Compound & Space group & Theory & Result \\
\hline
MgCo3B2 & P6422 & DFT-r2SCAN & shear modulus 87.5 GPa; Young's modulus 229 GPa; Poisson ratio 0.31; density 6.27 g/cm³; hydrostatic bulk modulus 197 GPa; universal anisotropy index 1.3 \\
C3H10ClN3S & P-1 & r2SCAN+rVV10 & electrons per atom (filled shells, C 2p) 2.7; band centre from the valence band top (filled shells, C 2p) -5.17 eV; electrons per atom (filled shells, H 1s) 0.6; band centre from the valence band top (filled shells, H 1s) -6.88 eV; electrons per atom (filled shells, N 2p) 3.9; band centre from the valence band top (filled shells, N 2p) -6.48 eV \\
Li3MnO6Pt & #5 & r2SCAN shifted to the HSE06 gap & refractive index at 589 nm (perpendicular to the bc plane) 1.45; refractive index at 589 nm (along c) 1.98; refractive index at 589 nm (along b) 2.26 \\
Al4Ba2PdSi3 & #115 & DFT-r2SCAN & states at the Fermi level per eV per atom of its element (Ba 5d) 0.37; states at the Fermi level per eV per atom of its element (Pd 4d) 0.13; states at the Fermi level per eV per atom of its element (Al 3p) 0.20; states at the Fermi level per eV per atom of its element (Si 3p) 0.12 \\
GaLuSe2 & #166 & r2SCAN+rVV10 & electron mass (in the ab plane) 0.38 m_e; electron mass (along c) 1.5 m_e \\
Br4I2MnTl2 & #12 & r2SCAN+U+rVV10 & states at the Fermi level per eV per atom of its element (Tl 6s) 0.001; states at the Fermi level per eV per atom of its element (Tl 6p) 0.001; states at the Fermi level per eV per atom of its element (Mn 3d) 0.004; states at the Fermi level per eV per atom of its element (I 5p) 0.080; states at the Fermi level per eV per atom of its element (Br 4p) 0.014 \\
C5H12ClN & #14 & r2SCAN+rVV10 & nearest neighbours (H–N) 1.03 Å; nearest neighbours (C–H) 1.09 Å; nearest neighbours (C–C) 1.34 Å; nearest neighbours (H–Cl) 2.15 Å \\
FeGa2Pt9 & #123 & DFT-r2SCAN & log moment slope with log volume 0.26; hydrostatic bulk modulus 242 GPa \\
AsCNa3O7V & #11 & r2SCAN+U & electrons per atom (filled shells, V 3d) 3.5; band centre from the valence band top (filled shells, V 3d) -0.87 eV; electrons per atom (filled shells, C 2p) 1.4; band centre from the valence band top (filled shells, C 2p) -8.81 eV; electrons per atom (filled shells, As 4s) 0.5; band centre from the valence band top (filled shells, As 4s) -10.99 eV \\
CaYRh2In4 & Amm2 & DFT-r2SCAN & elastic constant (C44) 23.1 GPa; elastic constant (C55) 39.9 GPa; elastic constant (C66) 64.8 GPa \\
Li3ScSe6Y2 & #12 & DFT-r2SCAN & hole mass (normal to the ab plane) 0.40 m_e; hole mass (along b) 1.6 m_e; hole mass (along a) 1.6 m_e \\
GeLa2Pd3Sn4 & #115 & DFT-r2SCAN & plasma frequency 3.84 eV; rms Fermi velocity 5.50 ×10⁵ m/s; resistivity times mean free path 19.7 ×10⁻¹⁶ Ω m²; lowest plasma frequency 3.00 eV; highest plasma frequency 4.20 eV; resistivity times mean free path along best axis 17.2 ×10⁻¹⁶ Ω m² \\
BaO2PPa & #99 & DFT-r2SCAN & electrons per atom (filled shells, P 3p) 4.1; band centre from the valence band top (filled shells, P 3p) -1.00 eV; electrons per atom (filled shells, O 2p) 4.7; band centre from the valence band top (filled shells, O 2p) -4.09 eV \\
C12H17ClN3O6 & #43 & r2SCAN+rVV10 shifted to the HSE06 gap & theoretical onset above band gap 0.02 eV; onset of direct absorption at 10 per μm 2.18 eV; direct absorption at 589 nm 0.00 per μm; efficiency of an ideal solar cell 0.5 μm thick by direct absorption 8.2 % \\
Br6LiNb & #148 & r2SCAN+rVV10 & electron density of states mass 3.2 m_e; effective density of conduction states at 300 K 1.4e+20 per cm³; distance to the next conduction band 0.15 eV; hole mass 1.1 m_e; hole density of states mass 2.1 m_e; effective density of valence states at 300 K 7.5e+19 per cm³ \\
CaCu9Mg2 & #194 & DFT-r2SCAN & volume 14.3 Å³ per atom \\
FeCuSb6 & C2/m & DFT-r2SCAN & states at Fermi level with spin-orbit coupling 0.34 per eV per atom \\
Bi2FInO4 & #12 & DFT-r2SCAN & mean electron mass 0.52 electron masses \\
Ag4Al3Zn & #139 & DFT-r2SCAN & volume 16.1 Å³ per atom \\
As3La8SbTe4 & #166 & r2SCAN+rVV10 & shear modulus 34.9 GPa; Young's modulus 88.6 GPa; Poisson ratio 0.27; density 6.34 g/cm³; hydrostatic bulk modulus 63.5 GPa; universal anisotropy index 1.9 \\
CaGaIO6 & #163 & DFT-r2SCAN & mean Bader basin volume (Ca) 12.3 Å³; mean Bader basin volume (Ga) 7.0 Å³; mean Bader basin volume (I) 8.4 Å³; mean Bader basin volume (O) 14.3 Å³ \\
AsFHfO4 & #12 & DFT-r2SCAN & electron mass (along b) 0.99 m_e; electron mass (at 4° from [101]) 1.0 m_e; electron mass (at 15° from [10−1]) 1.4 m_e \\
Fr4KP4 & #8 & r2SCAN+rVV10 & net moment 0.00 μB per atom \\
Cu4Li3O8Sn & #12 & DFT-r2SCAN & states at the Fermi level 0.11 per eV per atom \\